Compound & Space group & Theory & Result \\
\hline
C3H11N6O3PS2 & P-1 & r2SCAN+rVV10 shifted to the HSE06 gap & n(0) 1.76; optical permittivity ε$_{opt}$ 3.10; refractive index at 589 nm 1.79; optical anisotropy Δn in the long-wavelength limit 0.159; birefringence at 589 nm 0.166; Abbe number (ν$_d$) 34 \\
monoclinic LaMg$_9$Ni$_3$ & C2/m & DFT (r2SCAN) & volume 19.4 Å³/atom \\
Mg5Si2O8F2 & P21/c & DFT (r2SCAN) & bulk modulus K 125 GPa \\
rhombohedral Mg$_2$Pt$_3$Ga$_2$ & R$\bar{3}$m & DFT (r2SCAN) & Pt 5d electron count per atom (filled states) 9.1; band center ε_5d − E$_F$ of occupied Pt states -3.70 eV; Ga 4s electron count per atom (filled states) 1.3; band center ε_4s − E$_F$ of occupied Ga states -7.30 eV; Ga 4p electron count per atom (filled states) 2.5; band center ε_4p − E$_F$ of occupied Ga states -4.02 eV \\
Na2MnP2O7 & P1 & r2SCAN+U & electron effective mass 0.52 m_e \\
orthorhombic Y$_3$Cu$_4$Si$_4$ & Immm & DFT (r2SCAN) & Y 4d PDOS at E$_F$ (states/eV/Y atom) 0.32; Cu 3d PDOS at E$_F$ (states/eV/Cu atom) 0.083; Si 3p PDOS at E$_F$ (states/eV/Si atom) 0.17 \\
Ca5MgIn6 & Immm & DFT (r2SCAN) & real part of the dielectric constant at a wavelength of 633 nm -11; imaginary part of the relative permittivity at 633 nm 12 \\
monoclinic La$_3$Pd$_2$In$_3$ & C2/m & DFT (r2SCAN) & real part of the dielectric constant at a wavelength of 633 nm -5.7; imaginary part of the relative permittivity at 633 nm 20 \\